| crystal | space group | theory | mean density of states in a window of roughly ±0.4 eV centred on EF [states/eV per atom] |
|---|---|---|---|
| MgTa₃B₈ | P6/mmm | optB88-vdW | 0.242 |